Calculated properties

[HSE06-D3(BJ)//r2SCAN+rVV10] amorphous HfO₂ surface bearing 6.7 OH groups per nm², reaction Hf(NEtMe)4 → HfC12H32N4(H)* (in which the surface's O-H bond parts, with what it took from the surface in brackets; Hf(NEtMe)4 = tetrakis(ethylmethylamido)hafnium) at a full inhibitor layer of butanethiol (bound by BuSH + OH* → C4H9S* + H2O; 3.3 per nm²), 1.19 nm² supercell (remark: not checked against measurements; from a constrained structure, not a true saddle; one patch of a glass that a learned potential made; the top may be a constrained point on the way into the layer): apparent barrier (transition state vs. separated reactants) = -0.30 eV, increase in TS energy caused by the inhibitor, relative to the uninhibited surface, each at its best site = 1.45 eV
[ωB97M-V/SMD//B3LYP-D4] first transition state in the aqueous cleavage of the Si-O bond of Si(OH)3-OH by HF, 1 further explicit water, etchant at 1 mol/L, associative path; at this point: Si-F forms and 2 H transfers: Wiberg bond index of the Si–O bond to the leaving group = 0.65, intrinsic atomic orbital (IAO) charge on the Si center = 1.92 e, IAO charge on the leaving O = -0.88 e, Si-F WBO (bond being formed) = 0.29
[r2SCAN meta-GGA] amorphous In-Ga-Zn-O (In:Ga:Zn = 3:1:2), O atom (bonded to 2 In and 1 Zn; to 3 In and 1 Zn without the defect; 2.58 Å from the defect) at an O vacancy (charge 0; the missing O was bonded to 2 In and 1 Ga; nearest metals Ga at 1.5 Å, In at 1.8 Å, In at 2.5 Å, Ga at 3.4 Å and Zn at 3.5 Å) (remark: such values missed their lab check; a learned potential made the glass): ¹⁷O QCC (C_Q) = 4.79 MHz, electric field gradient asymmetry parameter = 0.21
[r2SCAN-D4/SMD//B3LYP-D4 with no outer waters] ligand substitution [Ba(H₂O)₉]²⁺ + H₂PO₄⁻ ⇄ [Ba(H₂PO₄)(H₂O)₈]⁺ + H₂O in aqueous medium, ligand, in any protonation state: phosphate (remark: the same calculation in ωB97M-V/SMD missed its lab check; the method's mean absolute error on like measurements is 8.8 log units): log10 of the complex formation constant at 25 °C = 1.7
[HSE06 on r2SCAN geometries] amorphous In-Zn oxide (In:Zn = 1:3), Zn atom (bonded to 4 O; 3.88 Å from the defect) at an O vacancy holding one H (charge -1; as H on metal; the missing O was bonded to 4 Zn; nearest metals Zn at 1.3 Å, Zn at 1.7 Å, Zn at 1.7 Å, Zn at 2.8 Å and In at 3.3 Å) (remark: such values missed their lab check; a learned potential made the glass; it may ionize in a larger cell; metals trap two of the electrons, and in HSE06 such forms are almost never as stable as charge +1; includes a lasting rearrangement of the glass): ⁶⁷Zn C_Q = 19.4 MHz
[PBEsol on HSE06 geometries] α-alumina, Sb-for-Al substitution, charge -3, spin 1/2, about C1 symmetry, nucleus: O with 3 Al at 1.77 to 1.92 Å and 1 Sb at 2.12 Å, 2.12 Å from the atom with the most spin (remark: this charge is never the stable one): a_iso(¹⁷O) = -22.6 MHz, electron–nuclear dipolar coupling constant T for ¹⁷O (A∥ = A_iso + 2T) = -6.38 MHz, ¹⁷O NQCC = -1.94 MHz, net unpaired spin inside the atomic Voronoi polyhedron = 0.050 electrons
[DD-PBE0] oxygen vacancy in amorphous mixed In–Ga oxide, metal ratio In:Ga = 2:1, independent structural model 7 with 180 atoms (remark: a learned potential made the glass; not checked against measurements; corrected for the glass's own relaxation): percolation barrier for migration, referenced to the deepest site, charge +2 = 1.44 eV
[r2SCAN+rVV10] ZrCp(NMe2)3 adsorbed on Si(100)-(2×1), with one Cl on each dimer atom, adsorbed as the whole molecule, 0.85 per square nanometre (remark: the gap nearly closes, so it's sensitive to the cell and method): d_min(H_ads···Cl_surf), nonbonded = 2.89 Å, largest change in d(Zr–C) from the free to the adsorbed molecule = -0.062 Å, largest change in d(Zr–N) from the free to the adsorbed molecule = 0.018 Å, largest change in d(C–N) from the free to the adsorbed molecule = -0.014 Å